According to TASK, Si on C's site near the interface of nitrided SiO2 on the polar faces of 4H-SiC (0.4 Å into the 4H-SiC from interface 2, the C face, (000-1), of 4H-SiC against nitrided SiO2, at a site bonded to 1 O + 3 Si) (remark: one site in one model; a charge may be bound only by the small cell; the same calculation in HSE06 missed its lab check) has an effective correlation energy U (charge 0) of 3.56 eV and an effective correlation energy U (charge -1) of 0.20 eV. At the HISS level, a near-interface V_In at the cation-terminated In0.5Ga0.5As(001)/Al2O3 interface (6.4 Å into the In0.5Ga0.5As from interface 2, the lower cation-terminated (001) face of In0.5Ga0.5As against Al2O3, at a site bonded to 4 As) (remark: one site in one model; the same calculation in HSE06 missed its lab check) shows an effective correlation energy U (charge -2) of 0.50 eV.